DFT results

α-cristobalite SiO2(101) with 4.9 single silanols per nm², gain peak (mostly the O-H stretch of weakly hydrogen-bonded OH bonded to Si) in the infrared difference spectrum (after less before, reacting groups only, field normal to the surface, 20 cm-1 line width) of the step O-SiMe3* + ZnEt2 → O-ZnEt* + SiMe3Et (earlier: SiMe3(NMe2) binds at O-H and loses NMe2 as HNMe2), 1.6 nm² cell / r2SCAN+rVV10 (remark: such values missed their lab check in r2SCAN+rVV10; the product may have lower forms) / harmonic wavenumber: 3744 1/cm